Calculated properties

| Formula | Space group | Method | Remark | Formation energy [eV/atom] |
|---|---|---|---|---|
| MgPd5 | P-62m | SevenNet-0 (machine-learned potential) | - | -0.32 |
| Mg₂Zn₂SnGeO₈ | C2/m | MS0 | doubtful: it includes the strain energy of another functional's geometry | -2.08 |
| Ti₂MnVPt₄ | Cmmm | SevenNet-l3i5 (machine-learned potential) | - | -0.74 |
| YSO | Cmce | DFT (LDA) | doubtful: it includes the strain energy of another functional's geometry | -2.97 |